Simulation summary

Formula & Symmetry & System & Theory & Result \\
\hline
SnSiO4 & C2 & -0.75% uniaxial strain along [010] & GGA-PBEsol & maximum first-shell bond length around tin 1.945 angstrom; average transverse strain 0.231 % \\
TiNbCl6 & No. 225 & at 4 GPa & GGA-PBE & near-Fermi-level density of states (DOS, window half-width ≈ 0.2 eV) 0.590 states/eV per atom \\
wurtzite aluminum arsenide & - & -3% biaxial strain in the (10-10) plane & SevenNet-l3i5+D3(BJ) (machine-learned potential) & strain energy 16.30 meV atom⁻¹; mean in-plane stress σ_∥ (positive = tensile) -3.868 GPa \\
PbSbS2Br & No. 12 & +1% uniaxial strain along [100] & WC & cell volume per atom 28 Å³/atom \\